Calculated properties

Me2NNH2 adsorbed on α-cristobalite SiO2(101) with 4.9 single silanols per nm², not dissociated, surface concentration 0.61E14 cm-2 by r²SCAN+rVV10 (remark: this method missed its lab check) => energy of adsorption, negative when adsorption is favorable -1.02 eV